Calculated properties

## Sr3CdPdO6 in R-3c
DFT-r2SCAN results
r2SCAN band gap without spin-orbit coupling: 2.22 eV

## Mg(IO<sub>3</sub>)<sub>2</sub> (magnesium iodate) in P2<sub>1</sub>
DFT-r2SCAN results
r2SCAN band gap without spin-orbit coupling: 4.04 eV

## Tl<sub>2</sub>AuAsBr<sub>6</sub> in P1
DFT-r2SCAN results
r2SCAN band gap without spin-orbit coupling: 2.05 eV

## Fr<sub>2</sub>PtI<sub>6</sub> in Fm-3m
DFT-r2SCAN results
r2SCAN band gap without spin-orbit coupling: 0.67 eV

## Y5As2O10Br in C2/m
DFT-r2SCAN results
r2SCAN band gap without spin-orbit coupling: 3.47 eV

## Tl<sub>3</sub>Mg<sub>2</sub>ZnF<sub>9</sub> in P-3m1
DFT-r2SCAN results
r2SCAN band gap without spin-orbit coupling: 4.51 eV

## Rb<sub>4</sub>Ge(P<sub>2</sub>S<sub>6</sub>)<sub>2</sub> in C2/c
DFT-r2SCAN results
r2SCAN band gap without spin-orbit coupling: 2.45 eV
observed: Rb4Ge(P2S6)2 (monoclinic): band gap = 3.0 eV

## K<sub>2</sub>Na<sub>2</sub>Sb<sub>2</sub>F<sub>10</sub>·3H<sub>2</sub>O in Cmcm
DFT-r2SCAN results
r2SCAN band gap without spin-orbit coupling: 5.23 eV

## Rb<sub>4</sub>TlCl<sub>5</sub> in I4/m
DFT-r2SCAN results
r2SCAN band gap without spin-orbit coupling: 4.56 eV

## ordered NaLiPS<sub>3</sub> in C2/m
DFT-r2SCAN results
r2SCAN band gap without spin-orbit coupling: 3.04 eV

## C<sub>9</sub>H<sub>9</sub>N<sub>5</sub>O in P-1
DFT-r2SCAN results
r2SCAN band gap without spin-orbit coupling: 1.72 eV

## SrCa<sub>2</sub>Ti<sub>2</sub>O<sub>7</sub> in P4<sub>2</sub>/mnm
DFT-r2SCAN results
r2SCAN band gap without spin-orbit coupling: 2.47 eV